Calculated properties

[GLLB-SC] monoclinic ordered WS₁.₅Se₀.₅ in P2/m: hole effective mass (harmonic mean over directions) = 0.711 m₀
[GGA-PBE] monoclinic ordered Al₀.₅In₀.₅ScO₃ in Cm: hole effective mass (harmonic mean over directions) = 2.090 m₀
[GGA-PBE] Zn2SnGeN4 in Pc: hole effective mass (harmonic mean over directions) = 0.286 m₀
[PBEsol+D3] Mg3ZnCd2Te6 in P31m: hole effective mass (harmonic mean over directions) = 0.278 m₀